DFT results

1. CaLa2SnO6 (R3, #146): EV93 directionally averaged hole effective mass (harmonic mean) 1.520 m₀
2. Zr3Au2Ga (P4/mmm, #123): DFT (PBEsol) (remark: without LO-TO splitting) maximum zone-center phonon frequency (no LO-TO splitting) 219 cm^-1